First-principles data

crystal; space group; case; functional; remark; ⁷⁷Se isotropic hyperfine constant a_iso [MHz]; anisotropic ⁷⁷Se hyperfine coupling constant b (A∥ = a + 2b) [MHz]
C; Fd-3m, No. 227; substitutional Se atom, charge +1, spin 1/2, about Cs symmetry, nucleus: Se with 4 C at 1.79 to 1.84 Å, part of the defect and with the most spin; DD-PBE0 on HSE06 geometries; the isotropic part lacks core polarization; 1557; 144